Calculated properties

LDA on r²SCAN+rVV10 geometries gives a free-standing (100) film of 6 cation layers cut from polar orthorhombic (Pca21) ZrO2 (polar axis c, 1×2 cell, bare, doped with 1 N for O and 1 F for O per 51 Å² cell, dopants in the second cation layer) (remark: the same calculation in r2SCAN+rVV10 missed its lab check; the doped film is only metastable; the doped film is only metastable with the dopants in the middle) a segregation energy from the film's middle (negative if favorable) of -0.124 eV per N.